First-principles data

Al substituting for Ti at the coincidence interface of C54 TiSi2(001) with bcc Ta(110), substituting on the most open Ti site, one solute atom per 1.18 nm², matched at 6:15 surface cells, rotated by 10.7°, Ta strained by 1.6% and 0.2%, with a the shortest axis and c the longest by r²SCAN (remark: not checked against measurements; an idealized interface, with no sites tried inside the Ta) -> segregation energy relative to a substitutional site in bulk TiSi2 (negative = favorable segregation) -1.95 eV
Ni substituting for Si at the (131) twin boundary in C54 TiSi2, substituting on the most compressed Si site, one solute atom per 0.73 nm², with a the shortest axis and c the longest by r²SCAN (remark: not checked against measurements) -> segregation energy relative to a substitutional site in bulk TiSi2 (negative = favorable segregation) -0.79 eV